Sr3SiO5 (P4/ncc) by DFT (r2SCAN) -> electron effective mass 0.43 m_0
Ba3NI3 (C2/m) by r²SCAN+rVV10 -> electron effective mass 0.39 m_0
C18H4F10N2O (P1) by r²SCAN+rVV10 -> electron effective mass 4.10 m_0
C7H9FN2O2 (P-1) by r²SCAN+rVV10 -> electron effective mass 2.80 m_0
NaSrBr2Cl (Cmcm) by r²SCAN+rVV10 -> electron effective mass 0.41 m_0
NaPuS2 (R-3m) by DFT (r2SCAN) -> electron effective mass 11.00 m_0
Y5Ir2O12 (C2/m) by DFT (r2SCAN) -> electron effective mass 21.00 m_0
Cs3AgHg2Cl8 (P-3m1) by r²SCAN+rVV10 -> electron effective mass 0.46 m_0